First-principles data

According to r²SCAN, tetragonal ordered Mg0.5Hg0.5Se in I-42d, No. 122 ([001] axis strained uniaxially by -2%) has an energy relative to the unstrained cell of 0.850 meV/atom and a uniaxial stress, positive in tension of -0.476 GPa.

According to r²SCAN, tetragonal CaLaRu2Sn2 in P4mm, No. 99 has a volume of 25 Å³ per atom.

At the WC level, tetragonal indium bismuthide (InBi) in P4/nmm, No. 129 (applied [100]–[001] shear of +2.25%) shows a calculated band gap of 0.0 eV.

At the GFN1-xTB (tight binding) level, wurtzite indium(III) nitride in P63mc, No. 186 (applied [1-100]–[0001] shear of +3%) shows an energy relative to the unstrained cell of 1.124 meV/atom and a shear stress of 0.688 GPa.

At the GGA-PBEsol level, trigonal GaAl2BAs4 in P3m1, No. 156 shows a lowest optical phonon at the zone centre (negative if imaginary) of 52.42 cm⁻¹.

At the r²SCAN level, rhombohedral CsBaSrO6I in R3, No. 146 shows a formation energy of -1.8 eV per atom.

At the GGA-PBEsol level, AgMg3Zn2 in Amm2 shows a formation energy of -0.1 eV per atom.

At the r²SCAN level, rhombohedral Mg2In3GaO8 in R-3m, No. 166 (remark: without LO-TO splitting) shows a highest zone-center phonon of 627 cm⁻¹.

At the GGA-PBEsol level, orthorhombic HfSnO4 in Cmmm, No. 65 (under biaxial strain of -3% in the (001) plane) shows a lowest optical phonon at the zone centre (negative if imaginary) of 60.42 cm⁻¹.

According to LAK, cubic PtPdAgSb in F-43m, No. 216 has a calculated band gap of 0.0 eV.

At the r²SCAN+D3(BJ)+SOC level, rhombohedral MgAcGeBr in R-3m, No. 166 (remark: doubtful: it includes the strain energy of another functional's geometry) shows a formation energy of -1.3 eV per atom.

According to GGA-PBEsol, orthorhombic Tl3FBr2 in Immm, No. 71 has a volume of 30 Å³ per atom.